DFT results

Crystal	Space group	System	Functional	Remark	Result
platinum silicide (PtSi)	Pnma	aluminum incorporated on the silicon sublattice	GGA-PBEsol	the crystal distorts easily, so it may depend on the cell	relaxation volume V_rel calculated with a supercell of 192 lattice sites 0.5 Å³; d_min(defect–Pt) 2.50 Å; Bader charge on the Al point-defect atom 2.05 e
ruthenium metal (Ru)	-	substitutional manganese atom neighboring a ruthenium vacancy, lowest-energy state along the hop path	GGA-PBEsol	a rival form or path lies close; this method missed its lab check	relaxation volume ΔV_rel -5.9 Å³